First-principles data

formula, space group, system, theory, remark, result
aluminum hafnium zirconium carbide (Al4HfZr2C6), #166, "neutral Al antisite on the Hf site, 52-atom cell, μi = μi(pure element)", r²SCAN+SOC, doubtful: it includes the strain energy of another functional's geometry, ΔEf 4.20 eV
La-Ag-Cu compound La2AgCu, #123, "(110) face, film thickness 10.5 Å", r²SCAN+SOC, -, WF 2.81 eV
Zr11ScNb2Rh10, Cm, -, r²SCAN+SOC, -, "near-Fermi-level density of states (DOS, window half-width ≈ 0.4 eV) 0.690 states/eV per atom"
Sc6SiSe5, -, "slab model of the (010) surface, parent-cubic {110} orientation, with a thickness of about 12 Å", DFT (PBEsol), -, WF 3.14 eV
gold tin antimonide (AuSn5Sb4), #139, -, r²SCAN+SOC, -, "near-Fermi-level density of states (DOS, window half-width ≈ 0.2 eV) 0.505 states/eV per atom"
barium palladium germanide (BaPd2Ge), #194, "(11-20) face, film thickness 4.4 Å", HSE06 hybrid DFT, doubtful, conduction band minimum below the vacuum level 3.04 eV
hafnium vanadium phosphide (HfV6P4), #187, "neutral missing P atom (9-fold site), 33-atom cell, μi = μi(pure element)", HSE06 hybrid DFT, doubtful: it includes the strain energy of another functional's geometry, ΔEf 3.94 eV
WTiC2, P31m, "(10-10) surface, 5.9 Å film", HSE06 hybrid DFT, -, "near-Fermi-level density of states (DOS, window half-width ≈ 0.2 eV) 0.417 states/eV per atom"
Hf-V-Zn compound Hf6VZn5, #65, "(010) face, film thickness 6.9 Å", r2SCAN meta-GGA, doubtful, WF 4.23 eV
A15 PtMo3, #223, "Ga incorporated on the Mo sublattice, sublattice concentration 1/24", SCAN+rVV10, -, "near-Fermi-level density of states (DOS, window half-width ≈ 0.4 eV) 0.929 states/eV per atom"
CrB4, Pnnm, "(001) surface, 5.7 Å film", HSE06 hybrid DFT, doubtful: it includes the strain energy of another functional's geometry, surface energy σ 3.48 J/m2
Zr-Ta-Ir compound ZrTaIr2, #123, -, DFT (PBEsol), -, min. optical phonon freq. at Γ (imag. as negative) 87.03 cm-1
Zn3Cd4S4Se3, #160, "Br incorporated on the S sublattice (site 3 of 4), sublattice concentration 1/12", DFT (PBEsol), doubtful: it relaxed to a cell whose proportions differ from the given one's by over 8%, substitution energy 0.95 eV
HfSTe, -, two-dimensional structure, r2SCAN meta-GGA, -, hole eff. mass (directional harmonic avg.) 0.150 m_e
BaAgGaGe2, I-4m2, -, BEEF-vdW, -, "near-Fermi-level density of states (DOS, window half-width ≈ 0.4 eV) 0.344 states/eV per atom"
Nb-Ni compound NbNi2, #139, "(001) face, film thickness 15.6 Å", MS1, -, surface energy σ 2.59 J/m2
Ni-Au-Sn compound NiAuSn2, #59, "(100) face, film thickness 7.7 Å", HSE06 hybrid DFT, -, "near-Fermi-level density of states (DOS, window half-width ≈ 0.2 eV) 0.415 states/eV per atom"
zinc vanadium oxide (Zn2VO4), #12, "(100) face, film thickness 15.2 Å", HSE06 hybrid DFT, -, largest local magnetic moment (spin contribution) 0.888 μB
lanthanum gold gallium germanide (La2Au4GaGe3), #115, "Tl incorporated on the Ga sublattice, sublattice concentration 1/4", DFT (PBEsol), -, substitution energy 1.06 eV
ordered In0.8Al0.2P0.2As0.8(100), #119, film thickness 8.4 Å, r²SCAN+D3(BJ)-ATM, -, computed direct band gap 1.398 eV
Mg6SSe5, #12, -, optB86b-vdW, doubtful, conduction-band effective mass 0.30 m_e
wolframite-type MoMgO4, #13, "P incorporated on the O sublattice (next to 1 Mg and 2 Mo), 12.5% P-doped", MN15-L, -, net spin magnetic moment per cell 1 μB; largest local magnetic moment (spin contribution) 0.895 μB
Sr3Al2MoO9, P-3m1, "N substituting for O (next to 1 Al and 1 Mo), 3.7% N", SOGGA, "doubtful: the moment doesn't fit the electron count, so bands are partly filled on this k-mesh", computed widest band gap in the vicinity of the Fermi level 1.528 eV; computed ε(lowest unoccupied) − ε(highest occupied) 0.000 eV
Fe5Al6, C2/m, -, AM05, -, "near-Fermi-level density of states (DOS, window half-width ≈ 0.4 eV) 0.895 states/eV per atom; DOS spin polarization near EF -42.21 %; largest local magnetic moment (spin contribution) 1.780 μB"
Ti-Nb-Al compound Ti2NbAl9, #71, "(001) face, film thickness 11.5 Å", r2SCAN meta-GGA, -, surface energy σ 1.97 J/m2
AgSrTeF, #129, "Sb incorporated on the Te sublattice, sublattice concentration 1/8", RS-DDH, -, computed ε(lowest unoccupied) − ε(highest occupied) 0.000 eV; largest local magnetic moment (spin contribution) 0.274 μB
CoSrAsO6, #149, -, PET-OMat-S+D3(BJ) (machine-learned potential), -, mean atomic volume 12.5 Å³ per atom
scandium indium nitride (Sc2InN), #194, -, DFT (PBEsol), -, min. optical phonon freq. at Γ (imag. as negative) 62.73 cm-1
Al3P2Sb, Imm2, "neutral Sb-on-P antisite, 54-atom cell", DSH, -, computed widest band gap in the vicinity of the Fermi level 1.500 eV; computed ε(lowest unoccupied) − ε(highest occupied) 1.500 eV
calcium lanthanum titanium oxide (Ca3LaTi4O12), #6, "Sc incorporated on the Ti sublattice (site 2 of 2), sublattice concentration 1/8", r²SCAN+D3(BJ)-ATM, doubtful: it includes the strain energy of another functional's geometry, substitution energy -1.10 eV
ordered CdS0.75Se0.25, #31, -, DFT (PBEsol), -, mean atomic volume 25.5 Å³ per atom
Mg5Rh4Pt, P4/mmm, "(110) surface, 8.7 Å film", r2SCAN meta-GGA, -, WF 4.31 eV